First-principles data

When GdYb2VO6 [C2/m] is calculated with r2SCAN+U, the Bader volume averaged over Gd sites is 13.9 Å^3, the Bader volume averaged over Yb sites is 14.1 Å^3, the Bader volume averaged over V sites is 6.9 Å^3 and the Bader volume averaged over O sites is 13.2 Å^3. We ran r2SCAN with spin–orbit coupling on RbKPtC2 [P3m1] and found that its spin splitting of the valence band is 0.00 meV and its conduction-band spin splitting is 1 meV. We ran r²SCAN on the Ta-Nb compound Ta2Nb [No. 164] and found that its C11 is 269 GPa, its C12 is 158 GPa, its C13 is 153 GPa, its C33 is 275 GPa, its C44 is 58.4 GPa and its C14 is 1.4 GPa. When the Y-Mg-Cu compound YMg3Cu3 [No. 176] is calculated with r²SCAN, the average net Bader charge per Y atom is 1.62 e, the average net Bader charge per Mg atom is 1.32 e and the average net Bader charge per Cu atom is -1.86 e.